DFT results

B3LYP run on CdI2-type SiS2, uniaxial [11-20] strain of +0.75% finished: calculated electronic band gap = 2.7 eV
DD-r²SCANH run on AlSeI (C2/m) finished: calculated electronic band gap = 3.8 eV
AM05 run on ordered HfAuIn0.25Ga0.75 (P-43m), pressurized to 1 GPa finished: calculated electronic band gap = 0.5 eV
HSE06 hybrid DFT run on Mg2CdO3 (P-3m1) finished: calculated electronic band gap = 3.6 eV